SiSn (space group No. 187), +1.6% biaxial strain in the (0001) plane by hybrid DFT (HSE06) → out-of-plane strain ε⊥ for the (0001) orientation -0.462 %
Pt5W (space group No. 10) by PBEsol+SOC → density of states within about 0.4 eV of the Fermi energy 0.861 states/eV per atom
Zr4CoAg (space group P4/mmm) by DFT (r2SCAN) → atomic volume 20.0 Å³ per atom
MgPb2SSe2 (space group No. 44) by vdW-DF → ΔHf -0.94 eV per atom
HfS4Se2Zr2 (space group No. 164) by DFT-LDA → ΔHf -1.58 eV per atom
AlAs2Ga3P2 (space group No. 25), at 1 GPa by DFT (r2SCAN) → unit-cell parameter a 3.920 Å, lattice parameter b 3.920 Å, unit-cell parameter c 11.07 Å, ρ 4.373 g/cm3, average nearest-neighbor distance 2.386 Å, shortest Ga nearest-neighbour distance 2.370 Å
B11 AgTi, +2.4% uniaxial strain along [110] by DFT (PBEsol) → wavenumber of the lowest-lying optical phonon at the Brillouin zone centre (negative if imaginary) 93.10 cm-1
Cd4Mo (space group No. 229) by hybrid DFT (HSE06) → computed bandgap 0.00 eV
Al2AsIn3Sb4 (space group No. 160), +2% biaxial strain in the (10-10) plane by DFT (PBEsol) (remark: without LO-TO splitting) → highest Γ-point phonon frequency 333 cm-1
MgCd2BeTe4 (space group Pm) by PET-MAD-S 1.6 (machine-learned potential) → ΔHf -0.64 eV per atom
Nb2Sn (space group Cmmm) by SevenNet-0 (machine-learned potential) → bulk modulus B0 140 GPa
strontiofluorite (F2Sr) by DFT (r2SCAN) (remark: without LO-TO splitting) → highest Γ-point phonon frequency 288 cm-1 [experimental value: highest zone-centre phonon = 383 cm⁻¹ (fluorite, 300 K)]
Al2N3Sc (space group No. 187), +1.5% uniaxial strain along [1-100] by hybrid DFT (HSE06) → atomic volume 11.1 Å³ per atom
LaNbSe4 (space group No. 88) by DFT (r2SCAN) → wavenumber of the lowest-lying optical phonon at the Brillouin zone centre (negative if imaginary) 35.27 cm-1
Al2La2S3Se (space group No. 6) by HISS → atomic volume 22.2 Å³ per atom
HfNiTi (space group No. 69) by DFT (PBEsol) → atomic volume 15.8 Å³ per atom